Computed values

stishovite (SiO2), (100)-oriented surface, 8.5 Å thick film by DFT (LDA) → γ_surf 1.7 J/m²; vs measured: SiO2 (phase not stated): mean surface energy 0.2577 J/m² (powder, filler surface in air, sum of dispersion and polar components, gravimetric wetting measurement)
ScInN2(11-20) surface (space group R-3m), 9.9 Å thick film by PET-MAD-S 1.6 (machine-learned potential) → γ_surf 2.3 J/m²
KMgAs(11-20) surface (space group P63mc), 4.5 Å thick film by revTPSS (remark: doubtful: it includes the strain energy of another functional's geometry) → γ_surf 0.4 J/m²
Mg2CdO3 (space group P-3m1), (10-10) surface, 7.9 Å film by PET-OMat-S (machine-learned potential) → γ_surf 2.2 J/m²
CaHgSb(10-10) surface (space group P-62m), 13.8 Å thick film by DFT-PBEsol → γ_surf 0.4 J/m²
CaGe (space group Cmcm), (001) surface, 15.7 Å film by DFT (r2SCAN) → γ_surf 0.7 J/m²
HfPtSi2(010) surface (space group Pmc21), 6.8 Å thick film by DFT (r2SCAN) (remark: doubtful: it includes the strain energy of another functional's geometry) → γ_surf 2.6 J/m²
SrZn2N2(110) surface (space group P2/m), 7.6 Å thick film by PET-OMat-S (machine-learned potential) → γ_surf 0.2 J/m²
Pb3S2Se(11-20) surface (space group P-3m1), 8.4 Å thick film by DFT (LDA) → γ_surf 0.4 J/m²
Ag2S(100) surface (space group Cmcm), 9.3 Å thick film by DFT-PBEsol → γ_surf 0.3 J/m²
WRuP2 (space group Pmn21), (010) surface, 11.6 Å film by DFT-PBEsol → γ_surf 2.4 J/m²
MoP (space group P-6m2), (11-20) surface, 11.2 Å film by DFT-PBEsol → γ_surf 2.7 J/m²